DFT results

Q: What does GGA-PBE give for Au2CuGe3 (No. 164) ((0001) plane strained biaxially by +0.75%)?
A: The length of lattice vector a is 4.033 Å, the unit-cell parameter c is 16.10 Å, the calculated density is 9.886 g/cm³, the avg. NN distance r_NN is 2.627 Å, the shortest Ge nearest-neighbour distance is 2.590 Å and the d_max from Ge to its first coordination shell is 2.749 Å.

Q: What does GGA-PBEsol give for La4YLuO9 (Cm) (+0.5% biaxial strain in the (100) plane)?
A: The length of lattice vector a is 13.45 Å, the cell parameter along the b axis is 3.864 Å, the unit-cell parameter c is 8.934 Å, the calculated density is 7.099 g/cm³, the avg. NN distance r_NN is 2.293 Å and the shortest Y nearest-neighbour distance is 2.213 Å.

Task: estimate the PET-MAD-S 1.6+D3(BJ) (machine-learned potential) result for ordered Mo0.5W0.5S2 (No. 187) ((0001) plane strained biaxially by +2%, remaining dimensions unchanged).
Answer: energy relative to the unstrained structure 13.71 meV per atom and average in-plane normal stress (+ tensile, − compressive) 5.856 GPa

Task: estimate the PBE+D3 result for Cs2CuInBr6 (No. 139) ((110) plane strained biaxially by -0.75%) (remark: doubtful).
Answer: directional harmonic mean hole mass ⟨1/m_h*⟩⁻¹ 0.975 m0

Task: estimate the SevenNet-0 (machine-learned potential) result for ordered Ta0.5Nb0.5N (No. 156).
Answer: E_form -0.79 eV/atom

Task: estimate the GGA-PBEsol result for copper gallium oxide (No. 160) (+1% axial strain along [1-100] at fixed cross-section).
Answer: avg. NN distance r_NN 1.903 Å, shortest Cu nearest-neighbour distance 1.953 Å and d_max from Cu to its first coordination shell 1.959 Å

Task: estimate the SevenNet-0 (machine-learned potential) result for CoAu2Cu (C2/m) (+2% biaxial strain in the (100) plane, other dimensions held).
Answer: energy relative to the unstrained structure 11.47 meV per atom and average in-plane normal stress (+ tensile, − compressive) 5.575 GPa

Task: estimate the mBJ result for Sc2O2Se (No. 139) (at 5 GPa).
Answer: computed E_g (direct) 2.983 eV

Q: What does GFN1-xTB (tight binding) give for WMo2VS8 (No. 25) ((100) plane strained biaxially by -1.5%)?
A: The mean atomic volume is 16.4 A^3/atom.

Q: What does GGA-PBEsol give for a sheet of ZrMoSe2Te2?
A: The E_form is -0.62 eV/atom.

Task: estimate the PBE+U result for MnFeAlO4 (No. 62).
Answer: max. atomic spin moment m_s 4.580 μ_B

Q: What does GGA-PBE give for NiCu (No. 187)?
A: The magnetization M is 0.10 μ_B/atom.

Task: estimate the SevenNet-0 (machine-learned potential) result for BaFe2ZrO6 (No. 146).
Answer: lowest optical phonon frequency at Γ (imaginary shown as negative) 113.3 cm⁻¹

Task: estimate the HSE result for a two-dimensional structure of AuCuO4Cl2.
Answer: electron affinity (EA) 5.98 eV

Task: estimate the r²SCAN result for NbCd (No. 51) ((001) plane strained biaxially by +0.5%).
Answer: length of lattice vector a 4.879 Å, cell parameter along the b axis 2.899 Å, unit-cell parameter c 5.423 Å, calculated density 8.890 g/cm³, avg. NN distance r_NN 2.824 Å and shortest Cd nearest-neighbour distance 2.868 Å

Task: estimate the PBE+D3(BJ) result for LiO8 (No. 12).
Answer: mean atomic volume 10.4 A^3/atom

Task: estimate the GGA-PBE result for SnGeSiN4 (No. 6).
Answer: electron band mass 0.27 m0

Q: What does r²SCAN give for ordered Zr0.75Hf0.25O2 (No. 25) (under uniaxial strain of +3% in the [001] direction)?
A: The length of lattice vector a is 3.583 Å, the cell parameter along the b axis is 7.162 Å, the unit-cell parameter c is 5.369 Å, the calculated density is 6.992 g/cm³, the avg. NN distance r_NN is 2.056 Å and the shortest O nearest-neighbour distance is 2.046 Å.

Task: estimate the HSE06@PBE result for PbAl2Te4 (No. 97).
Answer: computed E_g (direct) 1.531 eV

Q: What does GGA-PBE give for ordered KCl0.5Br0.5 (No. 123) (in the Tl2ClBr lattice)?
A: The computed energy gap is 3.96 eV.

Q: What does r²SCAN give for ordered Hf0.5Ti0.5O2 (No. 119) ((001) plane strained biaxially by -2.4%) (remark: doubtful)?
A: The electron band mass is 0.88 m0.

Q: What does GGA-PBE give for ordered PdNiSi0.5Ge1.5 (No. 6)?
A: The DOS near E_F (about ±0.2 eV) is 0.325 states/eV per atom.

Task: estimate the rev-vdW-DF2 result for In2B2N3P (No. 8).
Answer: mean atomic volume 12.5 A^3/atom

Q: What does GGA-PBE give for NiPt3Si4 (No. 6)?
A: The length of lattice vector a is 5.500 Å, the cell parameter along the b axis is 3.569 Å, the unit-cell parameter c is 5.948 Å, the calculated density is 10.76 g/cm³, the avg. NN distance r_NN is 2.390 Å and the β (conventional cell) is 90.21 °.